First-principles data

crystal; space group; system; theory; density of states N(E) averaged over approximately EF ± 0.2 eV [states/eV per atom]
SrPdGa₂(101̄0) surface; R3̄m, #166; d_slab = 9.9 Å; r²SCAN; 0.516